Within MS2, tristrontium tungstate (#12) (-1% biaxial strain parallel to (010)) is found to have a hole effective mass m_h* harmonically averaged over directions of 2.859 mₑ.
Within HSE06, In2LaO4 (#63) is found to have an enthalpy of formation of -1.96 eV atom⁻¹.
NiS2 (P-3m1) was studied in r²SCAN+D3(BJ), where its enthalpy of formation equals -0.40 eV atom⁻¹. Measurements on NiS2 (Pa-3) find a formation enthalpy of -0.491 eV/atom (298 K).
tantalum disulfide (#166) (under an applied pressure of 0.5 GPa) was studied in rev-vdW-DF2, where its average DOS within approximately ±0.2 eV of the Fermi level equals 0.498 states/eV per atom.
Within LAK, tungsten trioxide (#113) (+0.5% biaxial strain parallel to (110)) (remark: doubtful) is found to have a m_e* of 0.39 mₑ. Experimentally, unstrained WO3 (P21/c) has an electron mass of 0.9 m_e (298 K, approximate value).
Within rVV10, RbPaF6 (Cmme) (at 7.5 GPa) (remark: doubtful) is found to have a m_e* of 6.67 mₑ.
Ge4Nb2Sb4TaV (#107) was studied in PET-OMat-S (machine-learned potential), where its atomic volume equals 19.1 Å^3/atom.
Within CAM-B3LYP, AlMg2NaS3Se (#8) (+2% biaxial strain parallel to (010)) is found to have a calculated min. direct gap of 6.917 eV.
Within r²SCAN+rVV10, Bi2FeZr6 (#189) is found to have an enthalpy of formation of -0.33 eV atom⁻¹.
Within HSE06+D3(BJ), NbTiMoS6 (P3m1) (-2% biaxial strain in the (0001) plane) is found to have an atomic volume of 16.8 Å^3/atom.
Within PET-OMat-S (machine-learned potential), Fe4IrMnSi2 (#115) (remark: without LO-TO splitting) is found to have an ω_max(Γ) of 341 cm⁻¹.
In2Pt (#140) was studied in r2SCAN, where its density equals 11.50 g/cc, its ⟨d_NN⟩ equals 2.831 Å, its a-axis lattice constant equals 6.642 Å, its unit-cell parameter c equals 5.562 Å and its avg. NN distance at the Pt site (10 neighbors) equals 2.840 Å. Measurements on In2Pt (damiaoite, Fm-3m) find a density of 10.94 g/cm³ (given as specific gravity).